Simulation summary

SnSi3 [P-4m2], +2.25% uniaxial strain along [110], other dimensions held; GFN1-xTB (tight binding); lowest Γ-point phonon frequency excluding acoustic modes (imaginary reported as negative): 79.85 cm⁻¹